DFT results

We ran ωB97M-V//r²SCAN+rVV10 on the reaction Hf* + 4 F* + 4 HNMe2(g) → Hf vacancy + Hf(NMe2)4(g) + 4 HF(g) at a top Hf atom (originally bonded to 6 F) on amorphous HfF₄ (1.39 nm² surface cell) (remark: r2SCAN+rVV10 missed its lab check on which materials etch; one site of one small amorphous model) and found that its energy of the overall reaction per atom removed is 7.77 eV.
When a single interstitial Ba atom in a-La₂O₃ (charge state +2, EF at midgap, averaged over the lowest-energy site of each cell) is calculated with DD-PBE0 on r²SCAN geometries (remark: not checked against measurements; a learned potential made the glass; the glass settled further in some cells), the solution energy referenced to the isolated Ba atom is -4.69 eV.